| crystal | space group | case | method | onset of strong absorption (10 per μm) [eV] | reflectance at 589 nm [%] | refractive index at 589 nm | extinction coefficient at 589 nm | refractive index at 193 nm | extinction coefficient at 193 nm |
|---|---|---|---|---|---|---|---|---|---|
| PtN2O2 | R-3m | -2.4% uniaxial strain along [1-100] | r²SCAN+D3(BJ) | 2.627 | 19.59 | 2.588 | 0.000 | 1.696 | 0.546 |